Calculated properties

Formula & Symmetry & System & Method & Calculated energy gap [eV] & observed \\
\hline
hexagonal BAs (boron arsenide) & P6$_{3}$/mmc & sheet, 1L & r²SCAN & 0.99 & bulk BAs (cubic, F-43m): band gap 1.81 eV \\